Simulation summary

We ran HSE06 on a Cl interstitial (Cl_i) in CuAu-ordered Ga0.5Al0.5As [P-4m2] (an ordered alloy) (remark: a lower state may be missing; this method missed its lab check) and found that its highest stable charge is 1 e and its lowest stable charge is -1 e.

We ran DD-RSH-CAM on a Ru interstitial (Ru_i) in c-BAs (remark: a lower state may be missing; this method missed its lab check on levels) and found that its zero phonon line (electron capture at charge +1) is 1.44 eV, its relaxation energy (electron capture at charge +1) is 0.32 eV, its mean phonon energy (electron capture at charge +1) is 31 meV, its lower bound on the Huang Rhys factor (electron capture at charge +1) is 10.3, its classical barrier to nonradiative capture (electron capture at charge +1) is 0.99 eV and its emission peak if radiative (electron capture at charge +1) is 1.12 eV.

We ran harmonic transition-state theory on r2SCAN+rVV10//rev-vdW-DF2 on the reaction Ti(cyclo[CCHCHCHCHCH])* → Ti* + cyclo[CCHCHCHCHCH]* on Si-terminated C49-TiSi2(021) (axes a < c < b) (remark: the same calculation in rev-vdW-DF2 missed its lab check on barriers) and found that its log10 of the forward rate constant in s⁻¹ (200 °C) is -9.3, its log10 of the forward rate constant in s⁻¹ (300 °C) is -5.4, its log10 of the forward rate constant in s⁻¹ (400 °C) is -2.6 and its log10 of the backward rate constant in s⁻¹ (300 °C, per site at unit coverages) is 1.9.

When a symmetric Σ9 (221)[1-10] tilt boundary with Cl-for-Ni substitution in NiAl (CsCl prototype) (1.35 solute atoms per nm²) is calculated with PBEsol (remark: not checked against measurements; a lower structure may exist), the segregation energy from the same sort of site in bulk NiAl (negative if bound) (most stable site) is -0.90 eV.

We ran LAK on Li5Ni3N3 [P-62m] (remark: not checked against measurements) and found that its ballistic conductance per area (across the (0001) plane) is 1.28 ×10¹⁵ S/m², its ballistic conductance per area (across the (10-10) plane) is 0.111 ×10¹⁵ S/m², its ballistic conductance per area (across the (11-20) plane) is 0.116 ×10¹⁵ S/m², its ballistic conductance per area (across the (10-11) plane) is 1.09 ×10¹⁵ S/m² and its ballistic conductance per area (mean over all planes) is 0.651 ×10¹⁵ S/m².

When wurtzite AlN with Be on 12.5% of the cation sites and Si on 12.5% of the cation sites (stress-free, one quasi-random Al36Be6Si6N48 cell) is calculated with LDA (remark: the same calculation in r2SCAN+rVV10 missed its lab check), the optical permittivity perpendicular to c is 4.54 and the optical permittivity along c is 4.79.

We ran r2SCAN+rVV10 on HfF4 adsorbed on Mo(110), with half a layer of O in threefold hollows (2×1) (coverage 0.89 per nm², intact) (remark: not checked against measurements) and found that its adsorption energy (negative if bound) is -1.94 eV.

When an isolated neutral Pd–Os atom pair (lowest electronic state found, relative to the separate atoms) is calculated with scalar-relativistic r2SCAN (remark: not checked against measurements; lacks spin-orbit coupling, which matters here), the interaction energy (1.8 Å apart) is 2.236 eV, the interaction energy (2 Å apart) is -1.470 eV and the interaction energy (2.2 Å apart) is -2.662 eV.

We ran HSE06 on polar orthorhombic HfO2 (space group Pca2_1) with 3.12% of the cations replaced by La and 3.12% by Ta (stress-free, one quasi-random Hf30LaTaO64 cell, single domain, axis 1 the long one and 3 along the polarization as counted from fluorite) (remark: not checked against measurements) and found that its piezoelectric constant e33 is -1.40 C/m², its piezoelectric constant e31 is -2.14 C/m², its piezoelectric constant e32 is -1.44 C/m², its piezoelectric constant e15 is -0.34 C/m² and its piezoelectric constant e24 is 0.56 C/m².

We ran ωB97X-D3(BJ) on the transition state for the gas-phase protolysis reaction MoO2Br2 + N2H4 → MoO2(NH2NH)Br + HBr (singlet path, step 1 of 2) and found that its magnitude of the imaginary frequency is 29 cm-1, its Br-H distance (additional bond between the two reactants) is 2.13 Å, its Br-H Mayer bond order (additional bond between the two reactants) is 0.25 and its total Hirshfeld charge on the first reactant's atoms is -0.38 e.

When a random atom in a-In–Ga–Zn–O with cation ratio In:Ga:Zn = 2:2:1 (defect-free) is calculated with HSE06 ΔSCF on r2SCAN geometries (remark: not checked against measurements; a learned potential made the glass), the core-level Zn 2p binding-energy shift (relative to its element's mean in the defect-free film, mean over 16 sites) is 0.02 eV, the core-level Zn 2p binding-energy shift (relative to its element's mean in the defect-free film, lowest of 16 sites) is -0.43 eV, the core-level Zn 2p binding-energy shift (relative to its element's mean in the defect-free film, highest of 16 sites) is 0.44 eV, the scatter (1σ) of the core-level Zn 2p binding-energy shift (over 16 sites) is 0.23 eV, the core-level Zn 2p binding-energy shift (relative to its element's mean in the defect-free film, mean over the 10 sites where it's bonded to 4 O) is 0.01 eV and the core-level Zn 2p binding-energy shift (relative to its element's mean in the defect-free film, mean over the 6 sites where it's bonded to 5 O) is 0.02 eV.

We ran vdW-DF2 on SiH3(NEt2) adsorbed on Ru(0001), with a quarter layer of O in hcp hollows (2×2) (coverage 0.99 per nm², intact) (remark: not checked against measurements; at best metastable, as a reacted form is lower in r2SCAN+rVV10) and found that its adsorption energy (negative if bound) is -1.02 eV.

When trimethoxy(propyl)silane adsorbed on pristine W(110) (1.13 nm² cell) is calculated with RPBE//r2SCAN+rVV10 (remark: not checked against measurements; the adsorbed molecule has a nearly broken bond), the molecular adsorption energy (negative if bound) is 0.16 eV.

We ran r2SCAN on C on Al's site in wurtzite AlN [P63mc] and found that its distance from the C atom to its nearest neighbour, N (charge +1) is 1.57 Å, its displacement of the C atom from the lattice site (charge +1) is 0.02 Å, its distance from the C atom to its nearest neighbour, N (charge 0) is 1.48 Å, its displacement of the C atom from the lattice site (charge 0) is 0.63 Å, its distance from the C atom to its nearest neighbour, N (charge -1) is 1.56 Å and its displacement of the C atom from the lattice site (charge -1) is 0.98 Å.

We ran ωB97X-D3(BJ) on MoCl5 + Si2H6 → MoHCl4 + SiH3SiH2Cl (gas-phase ligand exchange) and found that its reaction entropy at 298 K and 1 bar is 29.1 J/(mol K) and its zero-point contribution to the reaction enthalpy is 2.3 kJ/mol.

When RuO4 on Al-terminated RuAl(100) with a preadsorbed CH3CH(CH2)CH3 density of 2.8 × 10¹⁴ cm⁻² (1.07 nm² cell) is calculated with rev-vdW-DF2 (remark: this method missed its lab check on clean surfaces; the surface itself rearranges; the layer rearranges into a higher form than its reference, and a lower one may exist), the adsorption energy (negative if bound) is -7.40 eV and the change in adsorption energy from the clean surface (positive if weaker) is 0.48 eV.

When TiB [Pnma] (r2SCAN structure, axes b < c < a) is calculated with HSE06, the product ρλ of resistivity and mean free path (constant mean free path, along a) is 19.6 ×10⁻¹⁶ Ω m², the product ρλ of resistivity and mean free path (constant mean free path, along b) is 5.92 ×10⁻¹⁶ Ω m², the product ρλ of resistivity and mean free path (constant mean free path, along c) is 16.7 ×10⁻¹⁶ Ω m² and the product ρλ of resistivity and mean free path (constant mean free path, from the conductivity's mean over directions) is 10.7 ×10⁻¹⁶ Ω m².

When the reaction Si-Si + H2O → Si-OH + H-Si of one molecule with one Si-Si bond in hydrogenated amorphous silicon carbide (a-SiC:H, 42 at.% H, Si40C44H60 cell) (at one 2.4 Å bond picked as typical, with the attacked Si bonded to 1 H, 1 C and 2 Si, and the leaving Si to 3 C and 1 Si at angles of 89°, 111° and 119° to the bond) is calculated with PBE0-D3(BJ) on r2SCAN+rVV10 geometries (remark: barely checked against measurements; the glass is a bond-switching model; probably about 0.2 eV too low, to judge by coupled cluster on molecules), the transition-state energy (relative to the free gas and the empty glass) is 2.80 eV and the activation barrier (from the molecule's lowest state beside the bond) is 3.24 eV.

When the aqueous cleavage of the Si-C bond of Si(OH)3-C2H5 (a cluster model of a low-k film, as made or after a plasma) by F⁻ (3 further explicit waters, etchant at 1 mol/L, associative path) is calculated with ωB97M-V/C-PCM//B3LYP-D4 (remark: this method missed its lab check), the Gibbs energy of the reactant complex relative to the separated reactants (25 °C) is 9.2 kJ/mol, the Gibbs energy of the first transition state relative to the separated reactants (Si-F forms, 25 °C) is 54.3 kJ/mol, the Gibbs energy of the intermediate relative to the separated reactants (adduct, 25 °C) is 43.7 kJ/mol, the Gibbs energy of the second transition state relative to the separated reactants (Si-C breaks and H transfer, 25 °C) is 166.8 kJ/mol and the Gibbs energy of the product complex relative to the separated reactants (25 °C) is -66.1 kJ/mol.

We ran r2SCAN+rVV10 on the Al(110) surface carrying 6.7 adsorbed iodine atoms per nm², with no termination before adsorption (0.90 nm² cell) and found that its number of broken back bonds in the cell is 0.0.

When YRe2 [P63/mmc] (r2SCAN structure) is calculated with r2SCAN + SOC, the ballistic conductance per area (across the (0001) plane) is 0.503 ×10¹⁵ S/m², the ballistic conductance per area (across the (10-10) plane) is 0.454 ×10¹⁵ S/m², the ballistic conductance per area (across the (11-20) plane) is 0.467 ×10¹⁵ S/m² and the ballistic conductance per area (across the (10-11) plane) is 0.501 ×10¹⁵ S/m².

We ran optB88-vdW//r2SCAN+rVV10 on the reaction Hf(NMe2)4 → C8H23HfN4* + H* (by C-H scission; Hf(NMe2)4 = tetrakis(dimethylamido)hafnium) at a full inhibitor layer of acetic acid (bound by AcOH → C2H3O2* + ½ H2; 6.7 per nm²), less one molecule per cell, on pristine Cu(111) (1.48 nm² cell) (remark: not checked against measurements) and found that its transition-state energy (relative to the separated reactants) is 0.17 eV and its activation barrier (from the adsorbed state) is 1.14 eV.

When the singly charged C5H10NO4 cation in the aqueous phase (singlet, protonated at amine N and carboxyl O ×2; ligand, in any protonation state: L-glutamate) is calculated with B3LYP-D4/C-PCM with no outer waters, the highest harmonic wavenumber is 3690 cm-1.

We ran r2SCAN+rVV10 on wurtzite Al0.75Sc0.25N with La on 16.7% of the cation sites ((0001) film at +1% biaxial strain, one quasi-random Al28Sc12La8N48 cell, uniform polarization reversal through the layered hexagonal structure) (remark: this method missed its lab check; real films switch at far lower fields) and found that its intrinsic coercive field from the path's steepest slope (forward) is 23.6 MV/cm and its intrinsic coercive field from the path's steepest slope (backward) is 25.4 MV/cm.

When the first transition state in the aqueous cleavage of the Si-O bond of Si(OH)2-O in the ring Si(OH)2O(SiH2O) (a cluster model of strained SiO2) by water (helped by H3PO4) (3 further explicit waters, etchant at 1 mol/L, associative path; at this point: Si-O forms) is calculated with ωB97M-V/SMD//B3LYP-D4, the Si-O Wiberg bond order (bond to the leaving group) is 0.65, the intrinsic atomic orbital charge on the central Si is 1.89 e, the intrinsic atomic orbital charge on the leaving O is -1.01 e and the Si-O Wiberg bond order (forming bond) is 0.18.

When Pd [Fm-3m] (in shear on (111) along [1-10], other stresses relaxed) is calculated with RPBE (remark: not checked against measurements), the engineering shear strain at the peak stress is 17.5 %.

We ran r2SCAN molecular dynamics on one impact of a neutral 75 eV Ar atom on bare Si(100)-p(2×2) surface with asymmetric dimers (incident along the normal, aimed at a point 0.1 Å from the highest Si atom, on a line that passes 0.10 Å from Si at the top and 1.82 Å from Si 1.4 Å below the top, slab at 0 K, depths below the host's highest atom, negative above it) (remark: one trajectory, not a mean) and found that its distance from the projectile to its nearest atom (at 0.7 fs) is 3.78 Å, its distance from the projectile to its nearest atom (at 4.1 fs) is 3.13 Å, its distance from the projectile to its nearest atom (at 7.5 fs) is 2.48 Å, its distance from the projectile to its nearest atom (at 11 fs) is 1.85 Å, its distance from the projectile to its nearest atom (at 14.7 fs) is 1.31 Å and its distance from the projectile to its nearest atom (at 16.4 fs) is 1.25 Å.

When an O atom (bonded to 4 In at 2.12 to 2.24 Å) in amorphous In2O3 (defect-free, quenched sample 3) is calculated with r2SCAN with semicore states (remark: such values missed their lab check; a learned potential made the glass), the quadrupole coupling C_Q of ¹⁷O is 2.50 MHz.

We ran r2SCAN on tetragonal (P42/nmc) Hf0.5Zr0.5O2 with Y on 3.12% of the cation sites, Gd on 3.12% of the cation sites and compensating vacancies on 1.56% of the O sites (stress-free, one quasi-random Hf15Zr15YGdO63 cell) (remark: not checked against measurements) and found that its mean optical permittivity is 4.86.

We ran r2SCAN on B3 (zinc blende) AlN substitutionally doped with 4.17 cation% Mg and 4.17 anion% O (stress-free, one quasi-random Al46Mg2N46O2 cell) (remark: not checked against measurements) and found that its energy relative to the wurtzite phase is 50.8 meV per formula unit.

We ran r2SCAN-D4//ωB97X-D3(BJ) on the gas-phase dissociative electron attachment e⁻ + Hf(NMe2)(OH)3 → Hf(OH)3⁻ + NMe2 (remark: not checked against measurements) and found that its thermochemical threshold energy at 0 K is 3.39 eV.

We ran r2SCAN+rVV10 on the etch step (*O)SiF3 + HF(g) + HF(g) → *OH + HF(g) + SiF4(g) (HF breaking the last Si-O back bond, with a second HF as the proton's relay; once the site has reacted with 1 HF) on α-quartz SiO2(0001) with 9.7 F per nm² (1.44 nm² cell) (remark: the saddle covers only a later part of the step) and found that its zero-point correction to the transition-state energy (relative to the separated reactants) is 0.15 eV.